Computed values

According to DD-RSH-CAM, Na_i in cristobalite-like GeSe2 in #122 (remark: this charge state isn't settled) has a distance from the Na atom to its nearest neighbour, Se (charge +1) of 2.72 Å, a distance from the Na atom to its nearest neighbour, Se (charge -1) of 2.70 Å and a distance from the Na atom to its nearest neighbour, Se (charge -3) of 2.68 Å. According to HSE06 hybrid DFT, Na_i in GeAsSe in #52 has a distance from the Na atom to its nearest neighbour, Se (charge +1) of 2.74 Å. At the DD-RSH-CAM level, Na_Cd in cadmoselite (CdSe) shows a distance from the Na atom to its nearest neighbour, Se (charge +1) of 2.63 Å, a displacement of the Na atom from the lattice site (charge +1) of 0.72 Å, a distance from the Na atom to its nearest neighbour, Se (charge -1) of 2.72 Å and a displacement of the Na atom from the lattice site (charge -1) of 0.01 Å.